{"compound": "Co₂C", "space_group": "#58", "method": "r²SCAN", "magnetic moment [μB per atom]": 0.00}
{"compound": "Ni(BrO₃)₂", "space_group": "#4", "method": "r2SCAN+U", "bulk modulus [GPa]": 32}